First-principles data

amorphous In-Ga-Zn-O (In:Ga:Zn = 3:1:2), 96 O atoms, quenched, defect-free, sample ID 6; r2SCAN meta-GGA (remark: not checked against measurements; a learned potential made the glass); initial-state O 1s core-electron binding energy (CEBE) relative to the mean of all O atoms, averaged across the 15 with bonds to 3 In and 1 Zn -0.04 eV; mean O 1s core-level binding-energy shift in the initial-state approximation for the 6 sites bonded to 4 In, with respect to the mean of all O sites -0.04 eV; initial-state O 1s core-electron binding energy (CEBE) relative to the mean of all O atoms, averaged across the 3 with bonds to 1 In and 2 Ga 0.20 eV; average O 1s binding energy of the 7 atoms bound to 1 In, 1 Ga and 1 Zn relative to that of all O atoms (initial-state approximation) 0.03 eV; average O 1s binding energy of the 10 atoms bound to 1 In, 1 Ga and 2 Zn relative to that of all O atoms (initial-state approximation) 0.33 eV; initial-state O 1s core-electron binding energy (CEBE) relative to the mean of all O atoms, averaged across the 4 with bonds to 1 In and 3 Zn -0.31 eV
amorphous In-Ga-Zn-O (In:Ga:Zn = 1:3:6), 10 non-hydroxyl O atoms (those within 4 Å of the defect) at interstitial H (charge +1; as a hydroxyl; nearest metals Zn at 2.5 Å, In at 2.5 Å, Zn at 2.8 Å, In at 2.8 Å and Zn at 2.8 Å); r2SCAN meta-GGA (remark: not checked against measurements; a learned potential made the glass; without the cell's charged background, about 0.2 eV higher per unit of positive charge); average initial-state O 1s BE shift vs. the same atoms in the defect-free cell 0.03 eV
melt-quenched amorphous InGaZnO<sub>4</sub> (quench rate 3 K/ps), 13 O atoms (those within 4 Å of the defect) at interstitial H (charge -1; as H on metal; nearest metals Ga at 1.7 Å, Zn at 1.8 Å, Ga at 2.5 Å, In at 2.9 Å and In at 3.2 Å); r2SCAN meta-GGA (remark: not checked against measurements; a learned potential made the glass; usually not the lowest form at this charge; without the cell's charged background, about 0.2 eV higher per unit of positive charge); average initial-state O 1s BE shift vs. the same atoms in the defect-free cell -0.16 eV
orthorhombic Hf0.5Zr0.5O2 between TiN(111) electrodes with 5.6 more O per nm², model's 9 O atoms bonded to three Ti and two Zr in the orthorhombic Hf0.5Zr0.5O2 in a stack; PBEsol on r²SCAN geometries (remark: atoms' shifts narrowly missed their lab check; one small model of the interface; the oxide has a head-to-head domain wall; the shift's zero is unsure by a few tenths of an eV); mean initial-state O 1s binding-energy shift (relative to the mean line 3 to 5.5 Å from the metal in the orthorhombic Hf0.5Zr0.5O2) 0.14 eV; lowest initial-state O 1s binding-energy shift (relative to the mean line 3 to 5.5 Å from the metal in the orthorhombic Hf0.5Zr0.5O2) -0.09 eV; highest initial-state O 1s binding-energy shift (relative to the mean line 3 to 5.5 Å from the metal in the orthorhombic Hf0.5Zr0.5O2) 0.28 eV
amorphous In-Ga-Zn oxide (In:Ga:Zn = 2:1:3), 12 O atoms (those within 4 Å of the defect) at an O vacancy (charge +2; the missing O was bonded to 1 In, 1 Ga and 2 Zn; nearest metals Zn at 1.8 Å, In at 2.1 Å, Zn at 2.5 Å, Ga at 2.7 Å and Zn at 3.1 Å); r2SCAN meta-GGA (remark: not checked against measurements; a learned potential made the glass; includes a lasting rearrangement of the glass; without the cell's charged background, about 0.2 eV higher per unit of positive charge); average initial-state O 1s BE shift vs. the same atoms in the defect-free cell 0.20 eV
amorphous In-Ga-Zn oxide (In:Ga:Zn = 4:2:3), 18 O atoms (those within 4 Å of the defect) at an O vacancy holding one H (charge -1; as H on metal; the missing O was bonded to 3 In and 1 Zn; nearest metals In at 1.9 Å, In at 2.2 Å, In at 2.2 Å, In at 2.4 Å and Zn at 2.9 Å); r2SCAN meta-GGA (remark: not checked against measurements; a learned potential made the glass; it may ionize in a larger cell; metals trap two of the electrons, and in HSE06 such forms are almost never as stable as charge +1; without the cell's charged background, about 0.2 eV higher per unit of positive charge); average initial-state O 1s BE shift vs. the same atoms in the defect-free cell -0.09 eV
amorphous In-Ga-Zn oxide (In:Ga:Zn = 2:1:2), 11 O atoms (those within 4 Å of the defect) at interstitial H (charge -1; as H on metal; nearest metals Zn at 1.5 Å, Zn at 1.9 Å, Zn at 2.3 Å, In at 2.7 Å and Zn at 3.3 Å); r2SCAN meta-GGA (remark: not checked against measurements; a learned potential made the glass; usually not the lowest form at this charge; includes a lasting rearrangement of the glass; without the cell's charged background, about 0.2 eV higher per unit of positive charge); average initial-state O 1s BE shift vs. the same atoms in the defect-free cell -0.17 eV
bilayer of a-HfO<sub>2</sub> on top of a-Al<sub>2</sub>O<sub>3</sub>, model's 2 O atoms bonded to two Al and two Hf in the amorphous HfO2 in a stack; PBEsol on HSE06 geometries (remark: atoms' shifts narrowly missed their lab check; one small model of the interface); average initial-state binding-energy shift ΔE<sub>B</sub> of the O 1s level from its mean in the interior of the amorphous HfO<sub>2</sub> 0.64 eV; lower end of the range of initial-state O 1s binding energy shifts from the average line inside the amorphous HfO<sub>2</sub> 0.59 eV; max initial-state ΔE<sub>B</sub>(O 1s) relative to the average E<sub>B</sub> inside the amorphous HfO<sub>2</sub> 0.68 eV
amorphous In<sub>2</sub>O<sub>3</sub> (a-In<sub>2</sub>O<sub>3</sub>), 17 non-hydroxyl O atoms (those within 4 Å of the defect) at an O vacancy holding two H (charge +2; as one H on metal and a hydroxyl; the missing O was bonded to 4 In; nearest metals In at 2.0 Å, In at 2.3 Å, In at 2.4 Å, In at 3.0 Å and In at 3.7 Å); r2SCAN meta-GGA (remark: not checked against measurements; a learned potential made the glass; without the cell's charged background, about 0.2 eV higher per unit of positive charge); average initial-state O 1s BE shift vs. the same atoms in the defect-free cell 0.06 eV
amorphous InGaO_x (In/Ga = 3/1), 11 O atoms (those within 4 Å of the defect) at an O vacancy (charge +2; the missing O was bonded to 2 In and 1 Ga; nearest metals In at 2.5 Å, In at 2.6 Å, Ga at 2.9 Å, Ga at 3.1 Å and In at 3.5 Å); r2SCAN meta-GGA (remark: not checked against measurements; a learned potential made the glass; without the cell's charged background, about 0.2 eV higher per unit of positive charge); average initial-state O 1s BE shift vs. the same atoms in the defect-free cell 0.03 eV
amorphous In-Ga-Zn-O (In:Ga:Zn = 4:1:1), 10 O atoms (those within 4 Å of the defect) at an O vacancy (charge 0; the missing O was bonded to 3 In and 1 Ga; nearest metals Ga at 1.5 Å, In at 1.8 Å, In at 2.3 Å, In at 2.8 Å and In at 3.8 Å); r2SCAN meta-GGA (remark: not checked against measurements; a learned potential made the glass); average initial-state O 1s BE shift vs. the same atoms in the defect-free cell -0.01 eV
amorphous In-Ga-Zn-O (In:Ga:Zn = 5:1:6), 12 O atoms (those within 4 Å of the defect) at an O vacancy holding one H (charge +1; as H on metal; the missing O was bonded to 2 In and 2 Zn; nearest metals Zn at 2.2 Å, In at 2.2 Å, Zn at 2.6 Å, Zn at 2.6 Å and In at 2.7 Å); r2SCAN meta-GGA (remark: not checked against measurements; a learned potential made the glass; without the cell's charged background, about 0.2 eV higher per unit of positive charge); average initial-state O 1s BE shift vs. the same atoms in the defect-free cell 0.08 eV
amorphous In-Ga-Zn oxide (In:Ga:Zn = 2:1:1), 9 non-hydroxyl O atoms (those within 4 Å of the defect) at interstitial H (charge -1; as a hydroxyl; nearest metals In at 2.5 Å, In at 2.7 Å, Zn at 2.7 Å, In at 2.8 Å and Ga at 3.0 Å); r2SCAN meta-GGA (remark: not checked against measurements; a learned potential made the glass; metals trap two of the electrons, and in HSE06 such forms are almost never as stable as charge +1; includes a lasting rearrangement of the glass; without the cell's charged background, about 0.2 eV higher per unit of positive charge); average initial-state O 1s BE shift vs. the same atoms in the defect-free cell 0.24 eV
amorphous In-Ga-Zn-O (In:Ga:Zn = 10:1:1), 12 non-hydroxyl O atoms (those within 4 Å of the defect) at interstitial H (charge +1; as a hydroxyl; nearest metals In at 2.6 Å, In at 2.6 Å, Ga at 2.7 Å, In at 3.1 Å and Zn at 3.2 Å); r2SCAN meta-GGA (remark: not checked against measurements; a learned potential made the glass; without the cell's charged background, about 0.2 eV higher per unit of positive charge); average initial-state O 1s BE shift vs. the same atoms in the defect-free cell 0.07 eV
amorphous In-Ga-Zn-O (In:Ga:Zn = 1:3:2), 9 O atoms (those within 4 Å of the defect) at an O vacancy (charge 0; the missing O was bonded to 3 Ga; nearest metals Ga at 1.4 Å, Ga at 1.7 Å, Ga at 1.9 Å, Zn at 3.5 Å and Zn at 3.5 Å); r2SCAN meta-GGA (remark: not checked against measurements; a learned potential made the glass); average initial-state O 1s BE shift vs. the same atoms in the defect-free cell -0.12 eV
amorphous In-Ga-Zn oxide (In:Ga:Zn = 5:1:3), 96 O atoms, defect-free, quenched sample 4; r2SCAN meta-GGA (remark: not checked against measurements; a learned potential made the glass); initial-state O 1s core-electron binding energy (CEBE) relative to the mean of all O atoms, averaged across the 21 with bonds to 3 In and 1 Zn 0.06 eV; mean O 1s core-level binding-energy shift in the initial-state approximation for the 9 sites bonded to 4 In, with respect to the mean of all O sites -0.21 eV; average O 1s binding energy of the 3 atoms bound to 1 In, 1 Ga and 1 Zn relative to that of all O atoms (initial-state approximation) 0.15 eV; average O 1s binding energy of the 6 atoms bound to 1 In, 1 Ga and 2 Zn relative to that of all O atoms (initial-state approximation) 0.46 eV
HfO2/SiO2 on Si(001), model's 6 O atoms bonded to one Hf and one Si in the amorphous SiO2 on the channel's lower face in a stack; PBEsol on HSE06 geometries (remark: atoms' shifts narrowly missed their lab check; one small model of the interface; includes this model's interface dipole); site-averaged O 1s core-level binding-energy shift (initial-state approximation, referenced to the mean inside the amorphous SiO<sub>2</sub> layer on the upper face of the channel) -0.71 eV; lowest initial-state O 1s binding energy relative to its average within the amorphous SiO<sub>2</sub> film on the top face of the channel -0.82 eV; maximum O 1s BE shift without core-hole relaxation, w.r.t. the mean inside the a-SiO<sub>2</sub> on the channel's top side -0.54 eV
amorphous In-Ga-Zn-O (In:Ga:Zn = 2:2:1), 98 O atoms, quenched, defect-free, sample ID 4; r2SCAN meta-GGA (remark: not checked against measurements; a learned potential made the glass); average O 1s binding energy of the 9 atoms bound to 1 In, 1 Ga and 2 Zn relative to that of all O atoms (initial-state approximation) 0.12 eV
m-phase HfO<sub>2</sub>(010) film between TiN(001) contacts, model's 46 O atoms bonded to three Hf in the monoclinic HfO2(010) in a stack; PBEsol on r²SCAN geometries (remark: atoms' shifts narrowly missed their lab check; one small model of the interface; the stack has a lower, rebuilt form; the shift's zero is unsure by a few tenths of an eV); mean O 1s binding energy shift in the initial-state approximation with respect to the average line position in monoclinic HfO<sub>2</sub>(010) at 3 to 5.5 Å from the metal 0.04 eV; min. initial-state O 1s BE shift vs. the mean line in m-HfO<sub>2</sub>(010) at 3–5.5 Å from the metal -0.24 eV; initial-state shift of the oxygen 1s binding energy (highest value, relative to the mean in monoclinic HfO<sub>2</sub>(010) at 3–5.5 Å from the metal) 0.32 eV
amorphous In-Ga-Zn-O (In:Ga:Zn = 1:4:1), 14 O atoms (those within 4 Å of the defect) at an O vacancy holding one H (charge +1; as H on metal; the missing O was bonded to 3 Ga; nearest metals Ga at 1.8 Å, Ga at 2.0 Å, Ga at 2.1 Å, Ga at 2.8 Å and Ga at 3.4 Å); r2SCAN meta-GGA (remark: not checked against measurements; a learned potential made the glass; without the cell's charged background, about 0.2 eV higher per unit of positive charge); average initial-state O 1s BE shift vs. the same atoms in the defect-free cell 0.18 eV
amorphous In-Ga-Zn-O (In:Ga:Zn = 3:2:1), 12 O atoms (those within 4 Å of the defect) at an O vacancy (charge 0; the missing O was bonded to 2 In, 1 Ga and 1 Zn; nearest metals Zn at 1.7 Å, Ga at 1.7 Å, In at 2.6 Å, In at 3.0 Å and In at 3.7 Å); r2SCAN meta-GGA (remark: not checked against measurements; a learned potential made the glass); average initial-state O 1s BE shift vs. the same atoms in the defect-free cell -0.02 eV
a-SiO<sub>2</sub>/a-InGaZnO<sub>4</sub> stack (model 2), model's 4 O atoms bonded to two In and one Ga in the amorphous InGaZnO4 in a stack; PBEsol on HSE06 geometries (remark: atoms' shifts narrowly missed their lab check; one small model of the interface); average initial-state binding-energy shift ΔE<sub>B</sub> of the O 1s level from its mean in the interior of the amorphous InGaZnO<sub>4</sub> -0.11 eV; lower end of the range of initial-state O 1s binding energy shifts from the average line inside the amorphous InGaZnO<sub>4</sub> -0.23 eV; max initial-state ΔE<sub>B</sub>(O 1s) relative to the average E<sub>B</sub> inside the amorphous InGaZnO<sub>4</sub> -0.04 eV
amorphous InZnO_x (In/Zn = 1/3), 11 O atoms (those within 4 Å of the defect) at interstitial H (charge -1; as H on metal; nearest metals Zn at 1.7 Å, Zn at 1.8 Å, In at 2.7 Å, Zn at 2.7 Å and Zn at 2.9 Å); r2SCAN meta-GGA (remark: not checked against measurements; a learned potential made the glass; usually not the lowest form at this charge; without the cell's charged background, about 0.2 eV higher per unit of positive charge); average initial-state O 1s BE shift vs. the same atoms in the defect-free cell 0.01 eV
Al<sub>2</sub>O<sub>3</sub> layer on the (110) surface of In<sub>0.5</sub>Ga<sub>0.5</sub>As, model's 3 O atoms bonded to four Al in the amorphous Al2O3 in a stack; PBEsol on HSE06 geometries (remark: atoms' shifts narrowly missed their lab check; one small model of the interface; the alloy is an ordered stand-in); average initial-state binding-energy shift ΔE<sub>B</sub> of the O 1s level from its mean in the interior of the amorphous Al<sub>2</sub>O<sub>3</sub> 0.22 eV; lower end of the range of initial-state O 1s binding energy shifts from the average line inside the amorphous Al<sub>2</sub>O<sub>3</sub> -0.06 eV; max initial-state ΔE<sub>B</sub>(O 1s) relative to the average E<sub>B</sub> inside the amorphous Al<sub>2</sub>O<sub>3</sub> 0.42 eV